Simulation summary

PET-MAD, harmonic, on a structure that the potential relaxed and DFT didn't run on Y3WN5 (P21/m) finished: frequency of the softest zone-centre optic mode with a machine-learning interatomic potential (negative when imaginary) = 67 cm⁻¹, highest zone-centre mode wavenumber from an ML force field neglecting LO/TO splitting = 915 cm⁻¹, MLIP-predicted frequency of the softest cell-doubling mode (negative for an unstable mode) = 40 cm⁻¹, most negative phonon frequency (MLIP, 0 if no imaginary modes) = 0 cm⁻¹, highest phonon wavenumber calculated with a machine-learning force field = 915 cm⁻¹, ⟨ωph⟩ (ML potential) = 351 cm⁻¹
PET-MAD, harmonic, on a structure that the potential relaxed and DFT didn't run on Zr2GeO6 (C2/c, No. 15) finished: frequency of the softest zone-centre optic mode with a machine-learning interatomic potential (negative when imaginary) = 96 cm⁻¹, highest zone-centre mode wavenumber from an ML force field neglecting LO/TO splitting = 789 cm⁻¹, MLIP-predicted frequency of the softest cell-doubling mode (negative for an unstable mode) = 63 cm⁻¹, most negative phonon frequency (MLIP, 0 if no imaginary modes) = 0 cm⁻¹, highest phonon wavenumber calculated with a machine-learning force field = 850 cm⁻¹, ⟨ωph⟩ (ML potential) = 397 cm⁻¹
PET-MAD, harmonic, on a structure that the potential relaxed and DFT didn't run on Ca4HfAs4 (P-43n) finished: frequency of the softest zone-centre optic mode with a machine-learning interatomic potential (negative when imaginary) = 50 cm⁻¹, highest zone-centre mode wavenumber from an ML force field neglecting LO/TO splitting = 265 cm⁻¹, MLIP-predicted frequency of the softest cell-doubling mode (negative for an unstable mode) = 42 cm⁻¹, most negative phonon frequency (MLIP, 0 if no imaginary modes) = 0 cm⁻¹, highest phonon wavenumber calculated with a machine-learning force field = 272 cm⁻¹, ⟨ωph⟩ (ML potential) = 145 cm⁻¹
PET-MAD, harmonic, on a structure that the potential relaxed and DFT didn't run on Ti4C (C2/m, No. 12) finished: frequency of the softest zone-centre optic mode with a machine-learning interatomic potential (negative when imaginary) = 17 cm⁻¹, highest zone-centre mode wavenumber from an ML force field neglecting LO/TO splitting = 688 cm⁻¹, MLIP-predicted frequency of the softest cell-doubling mode (negative for an unstable mode) = 7 cm⁻¹, most negative phonon frequency (MLIP, 0 if no imaginary modes) = 0 cm⁻¹, highest phonon wavenumber calculated with a machine-learning force field = 700 cm⁻¹, ⟨ωph⟩ (ML potential) = 285 cm⁻¹
PET-MAD, harmonic, on a structure that the potential relaxed and DFT didn't run on BiInWSe5 (P3, No. 143) finished: frequency of the softest zone-centre optic mode with a machine-learning interatomic potential (negative when imaginary) = 8 cm⁻¹, highest zone-centre mode wavenumber from an ML force field neglecting LO/TO splitting = 298 cm⁻¹, MLIP-predicted frequency of the softest cell-doubling mode (negative for an unstable mode) = 0 cm⁻¹, highest phonon wavenumber calculated with a machine-learning force field = 298 cm⁻¹
PET-MAD, harmonic, on a structure that the potential relaxed and DFT didn't run on Ag2Be2SnS5 (Pc) finished: frequency of the softest zone-centre optic mode with a machine-learning interatomic potential (negative when imaginary) = 27 cm⁻¹, highest zone-centre mode wavenumber from an ML force field neglecting LO/TO splitting = 589 cm⁻¹, MLIP-predicted frequency of the softest cell-doubling mode (negative for an unstable mode) = 16 cm⁻¹, most negative phonon frequency (MLIP, 0 if no imaginary modes) = 0 cm⁻¹, highest phonon wavenumber calculated with a machine-learning force field = 602 cm⁻¹, ⟨ωph⟩ (ML potential) = 248 cm⁻¹
PET-MAD, harmonic, on a structure that the potential relaxed and DFT didn't run on BiMg2Se3F (P21/c, No. 14) finished: frequency of the softest zone-centre optic mode with a machine-learning interatomic potential (negative when imaginary) = 17 cm⁻¹, highest zone-centre mode wavenumber from an ML force field neglecting LO/TO splitting = 386 cm⁻¹, MLIP-predicted frequency of the softest cell-doubling mode (negative for an unstable mode) = 11 cm⁻¹, most negative phonon frequency (MLIP, 0 if no imaginary modes) = 0 cm⁻¹, highest phonon wavenumber calculated with a machine-learning force field = 396 cm⁻¹, ⟨ωph⟩ (ML potential) = 162 cm⁻¹
PET-MAD, harmonic, on a structure that the potential relaxed and DFT didn't run on MgPNS2 (I41cd, No. 110) finished: frequency of the softest zone-centre optic mode with a machine-learning interatomic potential (negative when imaginary) = 63 cm⁻¹, highest zone-centre mode wavenumber from an ML force field neglecting LO/TO splitting = 1133 cm⁻¹, MLIP-predicted frequency of the softest cell-doubling mode (negative for an unstable mode) = 43 cm⁻¹, most negative phonon frequency (MLIP, 0 if no imaginary modes) = 0 cm⁻¹, highest phonon wavenumber calculated with a machine-learning force field = 1156 cm⁻¹, ⟨ωph⟩ (ML potential) = 367 cm⁻¹
PET-MAD, harmonic, on a structure that the potential relaxed and DFT didn't run on Ca2CuSe3 (P3m1, No. 156) finished: frequency of the softest zone-centre optic mode with a machine-learning interatomic potential (negative when imaginary) = -8 cm⁻¹, highest zone-centre mode wavenumber from an ML force field neglecting LO/TO splitting = 287 cm⁻¹, MLIP-predicted frequency of the softest cell-doubling mode (negative for an unstable mode) = -8 cm⁻¹, highest phonon wavenumber calculated with a machine-learning force field = 287 cm⁻¹
PET-OMat, harmonic, on a structure that the potential relaxed and DFT didn't run on NbWCo2 (P-3, No. 147) finished: frequency of the softest zone-centre optic mode with a machine-learning interatomic potential (negative when imaginary) = -36 cm⁻¹, highest zone-centre mode wavenumber from an ML force field neglecting LO/TO splitting = 292 cm⁻¹, MLIP-predicted frequency of the softest cell-doubling mode (negative for an unstable mode) = -36 cm⁻¹, most negative phonon frequency (MLIP, 0 if no imaginary modes) = -36 cm⁻¹, highest phonon wavenumber calculated with a machine-learning force field = 292 cm⁻¹
PET-MAD, harmonic, on a structure that the potential relaxed and DFT didn't run on Ba3La2Sb4 (P-1, No. 2) finished: frequency of the softest zone-centre optic mode with a machine-learning interatomic potential (negative when imaginary) = 30 cm⁻¹, highest zone-centre mode wavenumber from an ML force field neglecting LO/TO splitting = 135 cm⁻¹, MLIP-predicted frequency of the softest cell-doubling mode (negative for an unstable mode) = 22 cm⁻¹, most negative phonon frequency (MLIP, 0 if no imaginary modes) = 0 cm⁻¹, highest phonon wavenumber calculated with a machine-learning force field = 147 cm⁻¹, ⟨ωph⟩ (ML potential) = 86 cm⁻¹
PET-MAD, harmonic, on a structure that the potential relaxed and DFT didn't run on GaAl2BN4 (P21, No. 4) finished: frequency of the softest zone-centre optic mode with a machine-learning interatomic potential (negative when imaginary) = 18 cm⁻¹, highest zone-centre mode wavenumber from an ML force field neglecting LO/TO splitting = 1519 cm⁻¹, MLIP-predicted frequency of the softest cell-doubling mode (negative for an unstable mode) = 7 cm⁻¹, most negative phonon frequency (MLIP, 0 if no imaginary modes) = 0 cm⁻¹, highest phonon wavenumber calculated with a machine-learning force field = 1519 cm⁻¹, ⟨ωph⟩ (ML potential) = 575 cm⁻¹
PET-MAD, harmonic, on a structure that the potential relaxed and DFT didn't run on GaNbSbO5 (P-1, No. 2) finished: frequency of the softest zone-centre optic mode with a machine-learning interatomic potential (negative when imaginary) = 17 cm⁻¹, highest zone-centre mode wavenumber from an ML force field neglecting LO/TO splitting = 826 cm⁻¹, MLIP-predicted frequency of the softest cell-doubling mode (negative for an unstable mode) = 10 cm⁻¹, most negative phonon frequency (MLIP, 0 if no imaginary modes) = 0 cm⁻¹, highest phonon wavenumber calculated with a machine-learning force field = 840 cm⁻¹, ⟨ωph⟩ (ML potential) = 347 cm⁻¹
PET-MAD, harmonic, on a structure that the potential relaxed and DFT didn't run on TaSiO4 (P3, No. 143) finished: frequency of the softest zone-centre optic mode with a machine-learning interatomic potential (negative when imaginary) = -30 cm⁻¹, highest zone-centre mode wavenumber from an ML force field neglecting LO/TO splitting = 1241 cm⁻¹, MLIP-predicted frequency of the softest cell-doubling mode (negative for an unstable mode) = -30 cm⁻¹, most negative phonon frequency (MLIP, 0 if no imaginary modes) = -30 cm⁻¹, highest phonon wavenumber calculated with a machine-learning force field = 1241 cm⁻¹
a learned potential, harmonic, on a structure that the potential relaxed and DFT didn't run on K6MgSi8 (Pa-3, No. 205) finished: frequency of the softest zone-centre optic mode with a machine-learning interatomic potential (negative when imaginary) = 24 cm⁻¹, highest zone-centre mode wavenumber from an ML force field neglecting LO/TO splitting = 489 cm⁻¹, MLIP-predicted frequency of the softest cell-doubling mode (negative for an unstable mode) = 23 cm⁻¹, most negative phonon frequency (MLIP, 0 if no imaginary modes) = 0 cm⁻¹, highest phonon wavenumber calculated with a machine-learning force field = 489 cm⁻¹, ⟨ωph⟩ (ML potential) = 180 cm⁻¹
PET-MAD, harmonic, on a structure that the potential relaxed and DFT didn't run on Ag2OF (P2/m) finished: frequency of the softest zone-centre optic mode with a machine-learning interatomic potential (negative when imaginary) = -40 cm⁻¹, highest zone-centre mode wavenumber from an ML force field neglecting LO/TO splitting = 509 cm⁻¹, MLIP-predicted frequency of the softest cell-doubling mode (negative for an unstable mode) = -48 cm⁻¹, most negative phonon frequency (MLIP, 0 if no imaginary modes) = -48 cm⁻¹, highest phonon wavenumber calculated with a machine-learning force field = 534 cm⁻¹
PET-MAD, harmonic, on a structure that the potential relaxed and DFT didn't run on In2WN4 (Cmcm, No. 63) finished: frequency of the softest zone-centre optic mode with a machine-learning interatomic potential (negative when imaginary) = 57 cm⁻¹, highest zone-centre mode wavenumber from an ML force field neglecting LO/TO splitting = 947 cm⁻¹, MLIP-predicted frequency of the softest cell-doubling mode (negative for an unstable mode) = 50 cm⁻¹, most negative phonon frequency (MLIP, 0 if no imaginary modes) = 0 cm⁻¹, highest phonon wavenumber calculated with a machine-learning force field = 953 cm⁻¹, ⟨ωph⟩ (ML potential) = 365 cm⁻¹
a learned potential, harmonic, on a structure that the potential relaxed and DFT didn't run on silicon pyrophosphate (C2/c, No. 15) finished: frequency of the softest zone-centre optic mode with a machine-learning interatomic potential (negative when imaginary) = 139 cm⁻¹, highest zone-centre mode wavenumber from an ML force field neglecting LO/TO splitting = 1322 cm⁻¹, MLIP-predicted frequency of the softest cell-doubling mode (negative for an unstable mode) = 102 cm⁻¹, most negative phonon frequency (MLIP, 0 if no imaginary modes) = 0 cm⁻¹, highest phonon wavenumber calculated with a machine-learning force field = 1360 cm⁻¹, ⟨ωph⟩ (ML potential) = 604 cm⁻¹; vs experiment: SiP2O7 (cubic, Pa-3): highest zone-centre phonon 1234 cm⁻¹ (polycrystal, Ag mode, Raman spectroscopy)
PET-OMat, harmonic, on a structure that the potential relaxed and DFT didn't run on NiMo2O7 (C2/c, No. 15) finished: frequency of the softest zone-centre optic mode with a machine-learning interatomic potential (negative when imaginary) = 102 cm⁻¹, highest zone-centre mode wavenumber from an ML force field neglecting LO/TO splitting = 894 cm⁻¹, MLIP-predicted frequency of the softest cell-doubling mode (negative for an unstable mode) = 58 cm⁻¹, most negative phonon frequency (MLIP, 0 if no imaginary modes) = 0 cm⁻¹, highest phonon wavenumber calculated with a machine-learning force field = 919 cm⁻¹, ⟨ωph⟩ (ML potential) = 374 cm⁻¹
PET-MAD, harmonic, on a structure that the potential relaxed and DFT didn't run on Mo3PN4 (R3m) finished: frequency of the softest zone-centre optic mode with a machine-learning interatomic potential (negative when imaginary) = 54 cm⁻¹, highest zone-centre mode wavenumber from an ML force field neglecting LO/TO splitting = 967 cm⁻¹, MLIP-predicted frequency of the softest cell-doubling mode (negative for an unstable mode) = 27 cm⁻¹, most negative phonon frequency (MLIP, 0 if no imaginary modes) = 0 cm⁻¹, highest phonon wavenumber calculated with a machine-learning force field = 967 cm⁻¹, ⟨ωph⟩ (ML potential) = 416 cm⁻¹
PET-MAD, harmonic, on a structure that the potential relaxed and DFT didn't run on BaPd3Si5 (R3m, No. 160) finished: frequency of the softest zone-centre optic mode with a machine-learning interatomic potential (negative when imaginary) = 86 cm⁻¹, highest zone-centre mode wavenumber from an ML force field neglecting LO/TO splitting = 407 cm⁻¹, MLIP-predicted frequency of the softest cell-doubling mode (negative for an unstable mode) = 62 cm⁻¹, most negative phonon frequency (MLIP, 0 if no imaginary modes) = 0 cm⁻¹, highest phonon wavenumber calculated with a machine-learning force field = 415 cm⁻¹, ⟨ωph⟩ (ML potential) = 211 cm⁻¹
PET-OMat, harmonic, on a structure that the potential relaxed and DFT didn't run on CaAl2TaS6 (P-1, No. 2) finished: frequency of the softest zone-centre optic mode with a machine-learning interatomic potential (negative when imaginary) = 2 cm⁻¹, highest zone-centre mode wavenumber from an ML force field neglecting LO/TO splitting = 524 cm⁻¹, MLIP-predicted frequency of the softest cell-doubling mode (negative for an unstable mode) = 2 cm⁻¹, most negative phonon frequency (MLIP, 0 if no imaginary modes) = 0 cm⁻¹, highest phonon wavenumber calculated with a machine-learning force field = 526 cm⁻¹, ⟨ωph⟩ (ML potential) = 240 cm⁻¹
PET-MAD, harmonic, on a structure that the potential relaxed and DFT didn't run on WMo2N3 (P63/mcm, No. 193) finished: frequency of the softest zone-centre optic mode with a machine-learning interatomic potential (negative when imaginary) = 98 cm⁻¹, highest zone-centre mode wavenumber from an ML force field neglecting LO/TO splitting = 604 cm⁻¹, MLIP-predicted frequency of the softest cell-doubling mode (negative for an unstable mode) = -108 cm⁻¹, most negative phonon frequency (MLIP, 0 if no imaginary modes) = -108 cm⁻¹, highest phonon wavenumber calculated with a machine-learning force field = 608 cm⁻¹
PET-MAD, harmonic, on a structure that the potential relaxed and DFT didn't run on BaPdAl2O5 (C2, No. 5) finished: frequency of the softest zone-centre optic mode with a machine-learning interatomic potential (negative when imaginary) = 32 cm⁻¹, highest zone-centre mode wavenumber from an ML force field neglecting LO/TO splitting = 940 cm⁻¹, MLIP-predicted frequency of the softest cell-doubling mode (negative for an unstable mode) = 17 cm⁻¹, most negative phonon frequency (MLIP, 0 if no imaginary modes) = 0 cm⁻¹, highest phonon wavenumber calculated with a machine-learning force field = 966 cm⁻¹, ⟨ωph⟩ (ML potential) = 396 cm⁻¹